Calculated properties

We ran rev-vdW-DF2//r2SCAN+rVV10 on the reaction Hf(NMe2)4 → HfC8H24N4(H)* (in which the surface's O-H bond parts, with what it took from the surface in brackets; Hf(NMe2)4 = tetrakis(dimethylamido)hafnium) at a full inhibitor layer of hexamethyldisilazane (bound by SiMe3(NHSiMe3) + H* → SiC3H9* + SiC3H11N; 2.5 per nm²) on amorphous HfO2 with 6.7 OH per nm² (1.19 nm² cell) (remark: not checked against measurements; one patch of a glass that a learned potential made) and found that its apparent activation energy relative to the separated reactants is -0.27 eV, its activation barrier relative to the adsorbed state is 0.41 eV and its inhibitor-induced shift in transition-state energy (inhibited minus uninhibited surface, each at its best site) is 1.60 eV.

We ran HSE06 on a-InGaZnO (In:Ga:Zn = 3:1:1) with one O atom replaced by Cl (avg. over sites) (remark: a learned potential made the glass; not checked against measurements; some sites trap no further electrons; some of its traps are shallow in r2SCAN, and may ionise in a larger cell) and found that its E_c − ε(+/-) is -1.01 eV.

When a hydroxyl's O at interstitial H (charge +1) in amorphous 4:1:1 indium-gallium-zinc oxide is calculated with LAK on r2SCAN geometries (remark: such values missed their lab check; a learned potential made the glass; some sites aren't minima in HSE06; some sites include a lasting rearrangement of the glass), the size of the quadrupole coupling C_Q of ¹⁷O (mean over the 5 sites where it's bonded to 3 In) is 5.45 MHz.

When a free-standing 0.49 nm diameter [110] nanowire of RuAl (Pm-3m) (6 atoms per repeat, as Al3Ru3, 300 K, current along the wire) is calculated with RPBE on rescaled r2SCAN geometries (remark: not checked against measurements; partly reconstructed from the ideal cut; functionals differ widely on its moments; its moments gain little, and may vanish with more k-points; another spin state competes), the ballistic conductance at -0.2 eV relative to the Fermi level is 1.96 G₀, the ballistic conductance at -0.1 eV relative to the Fermi level is 1.12 G₀, the ballistic conductance at +0.1 eV relative to the Fermi level is 0.806 G₀ and the ballistic conductance at +0.2 eV relative to the Fermi level is 1.46 G₀.

When Sn substituting for Si (SnSi) in β-Si3N4 (P63/m, #176) (charge -1, spin 1/2, about Cs symmetry, nucleus: Si with 4 N at 1.71 to 1.73 Å, 5.88 Å from the atom with the most spin, mean of 2 alike) is calculated with PBEsol on HSE06 geometries (remark: this charge is never the stable one; the isotropic part lacks core polarization), the ²⁹Si isotropic hf coupling (A_xx + A_yy + A_zz)/3 is -11.3 MHz and the anisotropic HF interaction constant b for ²⁹Si (defined by A∥ = a + 2b) is -0.40 MHz.

We ran RPBE on r2SCAN geometries on vacancy-assisted Si migration in Cu (Fm-3m, #225) (substitutional on the Cu site, paired with V_Cu) (remark: the same calculation in r2SCAN missed its lab check on differences between solutes) and found that its diffusion activation energy at the equilibrium vacancy concentration is 1.49 eV and its Q at fixed vacancy concentration is 0.53 eV.

We ran r2SCAN+rVV10//rev-vdW-DF2 on MoO(C6H6)(ads) on Mo(321) (remark: the same calculation in rev-vdW-DF2 missed its lab check) and found that its energy of formation from Mo(s), CH4(g), H2O(g) and H2(g) is 2.67 eV.

When HCO* ⟶ CH* + O* at the Si-terminated (011) facet of RhSi (MnP structure type, lattice constants b < a < c) is calculated with rev-vdW-DF2 (remark: not checked against measurements), the Δ_rE for separately adsorbed species is 0.71 eV.

We ran RPBE on r2SCAN geometries on diffusion of interstitial Si in Ti (P63/mmc, #194) (remark: not checked against measurements) and found that its dissolution energy of Si at the rate-limiting saddle point (reference: bulk silicon) is 1.14 eV.

We ran rev-vdW-DF2//r2SCAN+rVV10 on the reaction H* + H* → H2(g) (recombinative desorption) at the two atoms of one dimer (Ge-H and Ge-H) on H-terminated Ge(001)-(2×1) under +1.5% in-plane strain (2.64 nm² slab cell) (remark: not checked against measurements) and found that its net reaction energy to the desorbed, separated products is 0.97 eV, its ΔE_rxn (adsorbed products, before desorption) is 0.92 eV and its desorption energy E_des (gaseous product) is 0.05 eV.

We ran HSE06 on a-InGaZnO (In:Ga:Zn = 1:1:2) with one O atom replaced by Cl (remark: a learned potential made the glass; not checked against measurements) and found that its intersite standard deviation of the energy change on filling the oxygen vacancy (per ½Cl2 consumed, vacant site charge +2, filled site charge +1, ε_F at the CBM) is 0.68 eV.

When a 180° wall with an (010) wall plane in the polar o-phase (Pca2_1) of Hf0.5Zr0.5O2 (with the tetragonal pattern reversed and the polar layers in register, which is locally Pbca, cations ordered in planes that alternate along c, at -2% biaxial strain across the polar axis) is calculated with LDA on r2SCAN+rVV10 geometries (remark: not checked against measurements), the domain wall energy is -65.6 mJ/m² and the barrier for the whole wall to move one step with oxygen crossing the cation plane is 202.1 mJ/m².

We ran PBEsol ΔSCF on r2SCAN geometries on an N atom (bonded to 6 Ti at 2.08 to 2.16 Å; 3.0 Å from the defect's centre; 2.2 Å into the electrode from the electrode's outer plane) at an N vacancy (4.3 Å into the electrode from the electrode's outer plane) in a stack of TiN(001)–amorphous HfO2–TiN(001) junction with O added at an areal density of 5.2 nm⁻² (remark: atoms' shifts narrowly missed their lab check; one small model of the interface; the stack has a lower, rebuilt form; includes a wider rearrangement of the stack) and found that its N 1s chemical shift relative to the same atom in the absence of the defect is 0.41 eV, its ΔE_B^initial(N 1s) vs. the same atom without the defect is 0.33 eV and its N 1s chemical shift due to final-state effects, relative to the same atom in the defect-free system is 0.08 eV.

We ran DD-PBE0 on HSE06 geometries on an O interstitial (O_i) in α-Al2O3 (charge +1, spin 1/2, about C1 symmetry, nucleus: O with 1 O at 1.33 Å and 3 Al at 1.90 to 2.08 Å, 1.33 Å from the atom with the most spin) and found that its ¹⁷O hyperfine coupling (A_xx + A_yy + A_zz)/3 is -21.1 MHz, its anisotropic ¹⁷O hyperfine coupling constant b (A∥ = a + 2b) is -37.0 MHz, its quadrupolar coupling constant χ of oxygen-17 is -15.4 MHz and its ∫(ρ↑ − ρ↓) dV over the atom's Voronoi cell is 0.176 electrons.

When gaseous InMe2Cl (name: chlorodimethylindium) is calculated with binary-encounter-Bethe (BEB) theory on Hartree-Fock orbitals with an ωB97M-V threshold (remark: not checked against measurements), the total cross section for ionization by electron impact at 10 eV is 0.0271 Å², the total cross section for ionization by electron impact at 12 eV is 0.453 Å², the total cross section for ionization by electron impact at 15 eV is 1.86 Å², the total cross section for ionization by electron impact at 20 eV is 4.97 Å², the total cross section for ionization by electron impact at 30 eV is 8.97 Å² and the total cross section for ionization by electron impact at 50 eV is 12.4 Å².

We ran transition-state theory with Eckart tunneling on PW6B95-D3(BJ)//ωB97X-D3(BJ) on the gas-phase ligand exchange AlH(CH3)2 + SiH2Cl2 → Al(CH3)2Cl + SiH3Cl (remark: not checked against measurements; overstated, as the saddle lies below the reactants) and found that its log10 rate constant (cm3 molecule-1 s-1, 100 °C, high-P limit) is -13.1, its log10 rate constant (cm3 molecule-1 s-1, 200 °C, high-P limit) is -13.4, its log10 rate constant (cm3 molecule-1 s-1, 300 °C, high-P limit) is -13.6 and its log10 rate constant (cm3 molecule-1 s-1, 400 °C, high-P limit) is -13.7.

We ran rev-vdW-DF2//r2SCAN+rVV10 on the reaction [C6H4N3]* + Hf(NMe2)4 → NMe2* + [C6H4N3]Hf(NMe2)3 (Hf(NMe2)4 = tetrakis(dimethylamido)hafnium) at a full inhibitor layer of benzotriazole (bound by benzotriazole + OH* → C6H4N3* + H2O; 2.1 per nm²) on a-SiO2 (4.1 OH/nm²) (lateral cell area: 1.45 nm²) (remark: not checked against measurements; one patch of a glass that a learned potential made; the slab has a lower form) and found that its reaction energy from the separated reactants to the adsorbed products is -1.50 eV and its reaction energy from the separated reactants to the separated products is -0.44 eV.

When the gas-phase electron–GeH3(NiPr2) collision process yielding the GeH2(NiPr2)⁺ fragment ion, a neutral H atom and 2 free electrons is calculated with ωB97M-V//ωB97X-D3(BJ) (remark: not checked against measurements), the E_th (thermochemical, 0 K) is 9.49 eV.

When a Zn atom (bonded to 4 O; 2.37 Å from the defect) at interstitial H (charge +1; as a hydroxyl; nearest metals Zn at 2.4 Å, Zn at 2.4 Å, Zn at 2.5 Å, Zn at 2.7 Å and Zn at 2.8 Å) in amorphous In-Ga-Zn oxide (In:Ga:Zn = 1:1:4) is calculated with LAK on r2SCAN geometries (remark: such values missed their lab check; a learned potential made the glass), the ⁶⁷Zn quadrupolar coupling constant C_Q is -27.7 MHz.

We ran PBE0-D3(BJ) on gaseous InMe2(NHMe) and found that its interatomic distance between the central indium atom and the carbon atom of the ligand is 2.149 Å, its interatomic distance between the central indium atom and the nitrogen atom of the ligand is 2.027 Å, its IAO atomic charge at the In centre is 0.99 e and its q_Bader(In), central atom is 1.33 e.

We ran DD-PBE0 on a molecule of H2 occupying an interstice in an amorphous oxide of In and Ga in the atomic ratio 1:5 (ε_F at the CBM, chemical potential taken from H2 gas) (remark: a learned potential made the glass; not checked against measurements) and found that its site-to-site standard deviation of the formation energy E_f of undissociated H2 beside voids (charge 0) is 0.07 eV.

We ran HSE06 on r2SCAN geometries on an O atom (bonded to 2 Ga at 1.76 to 1.80 Å) in amorphous 1:3:6 indium-gallium-zinc oxide (sample 1, generated by quenching, no defect introduced) (remark: such values missed their lab check; a learned potential made the glass; the sign means little, as η is near 1) and found that its ¹⁷O NMR quadrupolar coupling parameter C_Q is -5.30 MHz.

We ran r2SCAN on a Ga atom (bonded to 5 O; 3.58 Å from the defect) at an O vacancy (charge +2; the missing O was bonded to 3 In; nearest metals In at 2.3 Å, In at 2.5 Å, In at 2.7 Å, Ga at 3.2 Å and Ga at 3.6 Å) in amorphous InGaZnO4 of low density (4.75 g/cm³) (remark: such values missed their lab check; a learned potential made the glass) and found that its ⁷¹Ga NMR quadrupolar coupling parameter C_Q is -13.3 MHz and its asymmetry parameter η of the electric field gradient tensor is 0.60.

We ran PBEsol on Sb substituting for Si at the coincidence interface of C54 TiSi2(001) with Si-terminated 3C-SiC(111) (one solute atom per 0.59 nm², matched at 3:7 surface cells, rotated by 10.7°, SiC strained by 1.6% and 1%, with a the shortest axis and c the longest) (remark: not checked against measurements; an idealized interface, with no sites tried inside the SiC) and found that its minimum segregation energy over all sites, relative to a substitutional site in bulk TiSi2 (negative if bound) is -0.05 eV.

When the gas-phase dissociation Hf(NH2)2 → Hf(NH2) + NH2 is calculated with CCSD(T)//ωB97X-D3(BJ) (remark: not checked against measurements; the spin-orbit correction may lower a closed shell slightly too much), the 0 K bond dissociation energy is 4.47 eV.

When Cl-decorated Σ5 (210)[001] symmetric tilt GB in face-centred cubic Rh (substitutional at Rh site, 3.1 solute atoms/nm²) is calculated with r2SCAN, the minimum Cl-Rh internuclear distance is 2.28 Å, the Bader charge on the chlorine solute is -0.41 e and the extra boundary-normal displacement of the grains compared with the clean boundary (positive = expansion) is 0.05 Å.

When the gas-phase ion-pair formation e⁻ + PMe2(NEt2) → PMe(NEt2)⁺ + CH3⁻ + e⁻ is calculated with PBE0-D3(BJ)//ωB97X-D3(BJ) (remark: not checked against measurements), the E_th (thermochemical, 0 K) is 9.03 eV.

We ran r2SCAN ΔSCF on r2SCAN+rVV10 geometries on an O atom (in OH; bonded to H, and to Al and Ni of the surface; donating an H bond to O) of reacted acetic acid (split into C2H3O (on Al and Ni) and OH (on Al and Ni)) on clean NiAl(110) slab (surface concentration Γ = 1.08 nm⁻²) (remark: its lab check passed, but had no case like this; other products may be lower) and found that its Fermi-referenced O 1s XPS binding energy calibrated to a single measured peak is 531.30 eV.

When the gas-phase reaction ZnCl(acac) → ZnCl + acac (acac: acetylacetonato) is calculated with CCSD(T)//PBE0-D3(BJ) (remark: not checked against measurements), the bond dissociation enthalpy at 298 K is 420.8 kJ/mol.

We ran r2SCAN+rVV10 on the reaction O-[C6H11]* + MoO2Cl2 → O-MoOCl2(O[C6H11])* at a full inhibitor layer of 3-hexyne (bound by hexyne + H* → C6H11*; 2.7 per nm²), less one molecule per cell, on a-TiO2 (4.1 OH/nm²) (lateral cell area: 1.46 nm²) (remark: one patch of a glass that a learned potential made) and found that its transition-state C-O distance of the reacting pairs, shorter of the two is 1.42 Å, its larger reactive C-O separation at the transition state is 1.80 Å and its r‡(Mo–O) for the reacting atoms is 2.16 Å.

We ran r2SCAN+rVV10 on the reaction [C6H6N]* + Ru(cymene)(chd) → [C6H6N]Ru(cymene)* + chd (Ru(cymene)(chd) = (1,3-cyclohexadiene)(p-cymene)ruthenium) at a full inhibitor layer of aniline (bound by aniline → C6H6N* + ½ H2; 1.9 per nm²), less one molecule per cell, on pristine Ru(0001) (lateral cell area: 1.57 nm²) (remark: not checked against measurements; crowded by its periodic images; from a constrained structure, not a true saddle) and found that its activation barrier relative to the adsorbed state is 1.95 eV.

We ran RPBE-D3//r2SCAN+rVV10 on CF2 adsorbed on the hydroxylated (0001) surface of wurtzite ZnO with 5.6 bridging OH per nm² (undissociated, 0.92 molecules/nm²) (remark: not checked against measurements; the slab has an unscreened polarization field; at best metastable, as a reacted form is lower in r2SCAN+rVV10; a bond of the surface opens) and found that its E_ad (negative values indicate attraction to the surface) is -1.64 eV.